When N replacing S (next to 3 Cd and 1 Zn) in CdZnS2 in No. 156 (dopant: N, 25%) is calculated with DFT-PBE (remark: doubtful: the moment doesn't fit the electron count, so bands are partly filled on this k-mesh), the net magnetic moment of the simulation cell (spin only) is 0.706 μB and the highest spin moment of any atom is 0.407 μB.

When the neutral Mg vacancy (site 5 of 6) in Mg6S3SeTe2 in No. 25 (calculated in a cell of 24 atoms) is calculated with DFT-PBEsol (remark: doubtful: the moment doesn't fit the electron count, so bands are partly filled on this k-mesh), the net magnetic moment of the simulation cell (spin only) is 0.874 μB and the highest spin moment of any atom is 0.108 μB.

When As replacing Se in CdZnSeTe in No. 25 (site fraction 1/8) is calculated with hybrid DFT (HSE06) (remark: doubtful), the net magnetic moment of the simulation cell (spin only) is 1 μB.

When the neutral Al vacancy in AlBN2 in No. 115 (calculated in a cell of 32 atoms) is calculated with DFT-PBE, the net magnetic moment of the simulation cell (spin only) is 0.999 μB and the highest spin moment of any atom is 0.163 μB.

We ran DFT-PBE on O substituting for N (site 2 of 2) in β-Si3N4 in P63/m (1 in 16) (remark: doubtful) and found that its net magnetic moment of the simulation cell (spin only) is 0.107 μB and its highest spin moment of any atom is 0.011 μB.

When Sb replacing Te (site 4 of 6) in Mg2CdZn3Te6 in No. 156 (dopant: Sb, 4.17%) is calculated with AM05 (remark: doubtful), the net magnetic moment of the simulation cell (spin only) is 0.451 μB and the highest spin moment of any atom is 0.121 μB.

When Ge replacing Al (site 2 of 3) in GaAlAs2 in No. 156 (dopant: Ge, 8.33%) is calculated with SCAN (remark: doubtful: the moment doesn't fit the electron count, so bands are partly filled on this k-mesh), the net magnetic moment of the simulation cell (spin only) is 0.576 μB and the highest spin moment of any atom is 0.061 μB.

When Zn substituting for Co in P2-NaCoO2 in P63/mmc (1 in 8) is calculated with DFT-PBE (remark: doubtful), the net magnetic moment of the simulation cell (spin only) is 0.958 μB.

When Mn substituting for Ag in delafossite AgRhO2 in R-3m (25% Mn) is calculated with DFT (r2SCAN) (remark: doubtful: the moment doesn't fit the electron count, so bands are partly filled on this k-mesh), the net magnetic moment of the simulation cell (spin only) is 4.288 μB and the highest spin moment of any atom is 4.125 μB.

When As replacing S in KYS2 in No. 166 (dopant: As, 25%) is calculated with DFT-PBE (remark: doubtful), the net magnetic moment of the simulation cell (spin only) is 0.306 μB and the highest spin moment of any atom is 0.119 μB.

When a neutral interstitial C atom in Mo3TlTe3 in No. 176 (calculated in a cell of 28 atoms) is calculated with DFT-PBEsol (remark: doubtful: the moment doesn't fit the electron count, so bands are partly filled on this k-mesh), the net magnetic moment of the simulation cell (spin only) is 1.144 μB and the highest spin moment of any atom is 0.094 μB.

We ran mBJ on Ga substituting for Si in 2H-SiC in P63mc (1 in 18) (remark: doubtful: the moment doesn't fit the electron count, so bands are partly filled on this k-mesh) and found that its net magnetic moment of the simulation cell (spin only) is 0.826 μB and its highest spin moment of any atom is 0.090 μB.

When Cd replacing Bi (site 2 of 2) in a sheet of GeBi2Te4 (site fraction 1/8) is calculated with DFT-PBE (remark: doubtful), the net magnetic moment of the simulation cell (spin only) is 0.000 μB and the highest spin moment of any atom is 0.000 μB.

When a neutral N vacancy (next to 2 Al and 2 Ga) in InGa3Al2N6 in Cm (36-atom cell) is calculated with DFT-PBEsol (remark: doubtful), the net magnetic moment of the simulation cell (spin only) is 0.412 μB and the highest spin moment of any atom is 0.053 μB.

We ran DFT (r2SCAN) on the neutral As vacancy (site 4 of 6) in In2Al5PAs6 in No. 1 (calculated in a cell of 28 atoms) (remark: doubtful) and found that its net magnetic moment of the simulation cell (spin only) is 0.333 μB and its highest spin moment of any atom is 0.028 μB.

We ran DFT (r2SCAN) on Zn replacing Al in Ga5AlP6 in No. 156 (site fraction 1/4) (remark: doubtful) and found that its net magnetic moment of the simulation cell (spin only) is 0.333 μB and its highest spin moment of any atom is 0.030 μB.